Simulation summary

With r²SCAN+rVV10, we obtain for Pt(001) on C(0001) (graphite structure) (remark: this method failed its lab check) a work of separation of 0.58 J/m², a work of adhesion (at most twice the metal's surface energy) of 0.58 J/m² and a contact angle of 140 degrees. As measured, Pt on C (graphite) has a work of adhesion of 1.83 J/m² (2073 K, liquid metal, contact angle).
With r²SCAN+rVV10, we obtain for NaO(10-10) (P-62m)/AgGaTe2(110) (I-42d) a work of separation of 0.93 J/m², a shortest distance across of 1.93 Å and an interface dipole of -2.27 eV.
Calculations on VIr3(110) (Pm-3m)/Ca3GeO(001) (Imma) with r²SCAN+rVV10 (remark: this method failed a lab check: work of separation) yield a work of separation of 2.52 J/m².
Calculations on MnTiO3(10-14) (R-3)/NdAlO3(11-20) (R-3c) with r²SCAN+rVV10 yield a work of separation of 1.92 J/m², a shortest distance across of 1.95 Å and an interface dipole of 0.31 eV.
With r²SCAN+rVV10, we obtain for F-43m SiC(110) on C2/m Ga2O3(100) a work of separation of 2.19 J/m², a shortest distance across of 1.69 Å and an interface dipole of 1.58 eV.
With r²SCAN+rVV10, we obtain for the BN(0001) (layered boron nitride type)/La(001) interface (remark: this method failed its lab check) a work of separation of 0.36 J/m², a work of adhesion (at most twice the metal's surface energy) of 0.36 J/m² and a contact angle of 125 degrees.
Calculations on Ti(10-11) (P6_3/mmc)/VFeSb(110) (F-43m) with r²SCAN+rVV10 (remark: this method failed a lab check: work of separation) yield a work of separation of 3.98 J/m².
Calculations on La(111) on AlF3(11−20) (rhombohedral trifluoride structure) with r²SCAN+rVV10 (remark: this method failed its lab check) yield a work of separation of 0.89 J/m², a work of adhesion (at most twice the metal's surface energy) of 0.89 J/m² and a contact angle of 88 degrees.